First-principles data

B2 RuSi, Pb replacing Ru, 12.5% Pb by r2SCAN+SOC → density of states within about 0.4 eV of the Fermi level 0.584 states/eV per atom
tetragonal zircon BiVO4 (space group I41/amd) by B1WC → calculated widest gap near the Fermi level 3.847 eV, calculated gap between filled and empty levels 3.847 eV